Calculated properties

compound, system, theory, remark, result
Ge(111) covered by 1 ML Br (one per top Ge atom), "etch step (*Ge)3GeBr + HF(g) → (*Ge)3GeF + HBr(g) (HF replacing Br), 1.25 nm² cell", RPBE//r2SCAN+rVV10, not checked against measurements, "adsorption energy of the unreacted molecule (negative = exothermic) -0.02 eV; E_rxn, isolated reactants to isolated products 0.18 eV; energy change from the separated reactants to the products as adsorbed, desorption not included 0.15 eV; energy of the desorbed gaseous product relative to its adsorbed state 0.02 eV"
a-SiO2 with 2.1 OSiMe3/nm² and 2.1 OH/nm², "etch step (*O)3Si(OSi(CH3)3) + H2O(g) → (*O)3Si(OH) + Si(CH3)3(OH)(g) (H2O replacing OSi(CH3)3), at the Si that starts bonded to O at 1.59, O at 1.61, O at 1.65 and O at 1.65 Å, whose 1.59 Å bond breaks, 1.45 nm² cell", r2SCAN+rVV10, not checked against measurements; one patch of a glass that a learned potential made; one site of one small amorphous model, adsorption energy of the pre-reaction complex (negative if exothermic) -0.41 eV; E(separated products) − E(separated reactants) 0.25 eV; energy of reaction from infinitely separated reactants to surface-bound products prior to desorption -0.27 eV; energy required to desorb the volatile reaction product 0.51 eV
SnF4(001), "ligand transfer F* + TiCl4 → Cl* + TiFCl3, which hands Cl to a top Sn atom (originally bonded to 6 F; already with 1 Cl in place of as many F), 1.65 nm² cell", RPBE//r2SCAN+rVV10, not checked against measurements, "adsorption energy of the unreacted molecule (negative = exothermic) 0.58 eV; energy change from the separated reactants to the products as adsorbed, desorption not included 0.76 eV; energy of reaction from isolated reactants to desorbed products, with the surface in its most stable structure found 0.43 eV"
β-Si3N4(0001) with 6.0 OH and 6.0 NH per nm², "etch step (*N)2(*NH)Si(OH) + H2O(g) → (*N)(*NH)Si(OH)2 + *NH (H2O breaking the Si-N back bond (to *N), with a neighbouring group of the surface as the proton's relay), 1.50 nm² cell", HSE06-D3(BJ)//r2SCAN+rVV10 with a ωB97M-V cluster correction, "not checked against measurements; the surface is metastable, as it has a lower form", adsorption energy of the pre-reaction complex (negative if exothermic) -0.56 eV; ΔE (separated reactants → product) 0.72 eV
"Si0.5Ge0.5(100) fully covered by OH–Si–Ge–H dimers, with the adsorbates on alternating sides of the row", "etch step (*GeH)(*Si)2Si(OH) + HCl(g) → (*GeH)(*Si)2SiCl + H2O(g) (HCl replacing OH), at the Si that starts bonded to O at 1.66, Si at 2.35, Si at 2.36 and Ge at 2.47 Å, whose 1.66 Å bond breaks, 1.22 nm² cell", r2SCAN+rVV10, not checked against measurements; one random arrangement of the alloy, adsorption energy of the pre-reaction complex (negative if exothermic) -0.47 eV; E(separated products) − E(separated reactants) -0.23 eV; energy of reaction from infinitely separated reactants to surface-bound products prior to desorption -0.65 eV; energy required to desorb the volatile reaction product 0.42 eV
ScF3(100) slab at its fivefold-coordinated site, "ligand transfer F* + CCl4 → Cl* + CFCl3, which hands Cl to a top Sc atom (originally bonded to 5 F), 1.62 nm² cell", HSE06-D3(BJ)//r2SCAN+rVV10, not checked against measurements, "adsorption energy of the unreacted molecule (negative = exothermic) -0.65 eV; E_rxn, isolated reactants to isolated products -0.14 eV; energy change from the separated reactants to the products as adsorbed, desorption not included -0.35 eV; energy of the desorbed gaseous product relative to its adsorbed state 0.21 eV"
H-covered Ge(001)-2×1, "reaction SiH2Cl2(g) + H* → SiHCl2* + H2(g) (exchange with a surface group; the two bonds swap partners) at a surface Sn atom next to Ge, 2.56 nm² cell", r2SCAN+rVV10, not checked against measurements, "precursor-state adsorption energy before reaction (negative = bound) -0.27 eV; energy of reaction between isolated reactants and isolated products -0.43 eV; E_rxn with the gaseous product still adsorbed, relative to the separated reactants -0.49 eV; energy needed to release the adsorbed product into the gas phase 0.06 eV"
clean monoclinic ZrO2(001) surface, "etch step CH3Cl(g) → CH3 (on 1 O) + Cl (on 2 Zr) (CH3Cl breaking its C-Cl bond), 1.07 nm² cell", rev-vdW-DF2//r2SCAN+rVV10, "not checked against measurements; the surface is metastable, as it has a lower form", adsorption energy of the unreacted molecule (negative = exothermic) -0.73 eV; ΔE_rxn (separated reactants → product) -1.73 eV
otherwise clean InAs(110) surface, "reaction AsH3(g) + Cl* → AsH2* + HCl(g) (exchange with a surface group; the molecule's H atom bonds to the surface group's Cl atom, and the rest of the molecule stays on the surface) at a surface In atom, a neighbouring As bears H, 1.57 nm² cell", HSE06-D3(BJ)//r2SCAN+rVV10, not checked against measurements, precursor-state adsorption energy before reaction (negative = bound) -0.74 eV; energy of reaction between isolated reactants and isolated products 0.67 eV
otherwise H-covered 4H-SiC(0001) with bilayer steps, "reaction H(g) + CH3* → CH4(g) (abstraction by a radical) at a surface C atom at a step's edge, a neighbouring C bears H, 2.62 nm² cell", HSE06-D3(BJ)//r2SCAN+rVV10, not checked against measurements, "precursor-state adsorption energy before reaction (negative = bound) 0.00 eV; E_rxn with the gaseous product still adsorbed, relative to the separated reactants -1.40 eV; energy needed to release the adsorbed product into the gas phase 0.18 eV"
"Si(110), with one H on each top Si atom", "etch step F2(g) → F (on the site's neighbour Si) + F (on the site's own Si), with the surface's Si-Si parted (the first reaction of F2 near the Si-Si back bond of (*Si)(*SiH)SiF2; once the site has reacted with 1 HF), 1.25 nm² cell", r2SCAN+rVV10, not checked against measurements, adsorption energy of the pre-reaction complex (negative if exothermic) -0.12 eV; ΔE (separated reactants → product) -7.61 eV
hydroxylated m-HfO2(-111) slab carrying 2.3 terminal OH and 2.3 bridging OH groups per square nanometre, "reaction O-ZrCl3* + H2O → O-ZrCl2(OH)* + HCl (co-reactant's ligand exchange; following O-H* + ZrCl4 → O-ZrCl3* + HCl; the grafted Zr is bonded to two O and one OH of the surface), 1.31 nm² cell", r2SCAN+rVV10, not checked against measurements, "energy of adsorption of the unreacted species (exothermic taken as negative) -1.50 eV; E(separated products) − E(separated reactants) 0.38 eV; E_rxn at the preferred site among those considered (non-interacting reactants to non-interacting products) -0.01 eV; net energy change for adsorption plus surface reaction, starting from separated reactants and excluding product desorption -0.21 eV; energy change on desorption of the product molecule (adsorbed → gas) 0.60 eV"
hydroxylated α-Al2O3(0001) with 15.3 bridging OH/nm², "reaction O-AlMe(OiPr)* + O3 → O-Al(OiPr)(CH2-OOOH)* (oxidant's insertion; following O-H* + AlMe2(OiPr) → O-AlMe(OiPr)* + CH4; the grafted Al is bonded to one O and one OH of the surface), 1.37 nm² cell", RPBE//r2SCAN+rVV10, not checked against measurements; an electron probably moves on adsorption; its electronic state is in doubt; the surface has already gained unpaired spins, precursor-state adsorption energy before reaction (negative = bound) -0.10 eV
bare anatase TiO2(001), "etch step CH2F2(g) → CH2 (on 2 O) + 2 F (each on 1 Ti), with the surface's Ti-O and Ti-O parted (CH2F2 breaking its C-F bond), 1.28 nm² cell", RPBE//r2SCAN+rVV10, "not checked against measurements; the surface is metastable, as it has a lower form", adsorption energy of the unreacted molecule (negative = exothermic) 0.18 eV; ΔE_rxn (separated reactants → product) -3.49 eV
"AlN(10-10) passivated with OH on Al and H on N, one on each top-layer atom", "reaction O-H* + Si2Cl6 → O-Si(SiCl3)Cl2* + HCl (first ligand exchange; SiCl3 = trichlorosilyl), 0.93 nm² cell", HSE06-D3(BJ)//r2SCAN+rVV10, not checked against measurements, "precursor-state adsorption energy before reaction (negative = bound) -0.82 eV; energy of reaction between isolated reactants and isolated products -0.99 eV; energy change from the separated reactants to the separated products, at the energetically preferred site found -1.12 eV; E_rxn with the gaseous product still adsorbed, relative to the separated reactants -1.16 eV; energy needed to release the adsorbed product into the gas phase 0.16 eV"
"amorphous Si2N2O surface with 1.7 NH2/nm², 3.4 OH/nm² and 3.4 NH/nm²", "etch step (*N)(*O)2Si(NH2) + HF(g) → (*N)(*O)SiF(NH2) + *OH (HF breaking the Si-O back bond), at the Si that starts bonded to O at 1.63, O at 1.64, N at 1.71 and N at 1.72 Å, whose 1.63 Å bond breaks, 1.18 nm² cell", r2SCAN+rVV10, "not checked against measurements; one patch of a glass that a learned potential made; one site of one small amorphous model; the surface is metastable, as it has a lower form", adsorption energy of the pre-reaction complex (negative if exothermic) -0.99 eV; reaction energy from separated reactants to product at the most favorable site found -0.65 eV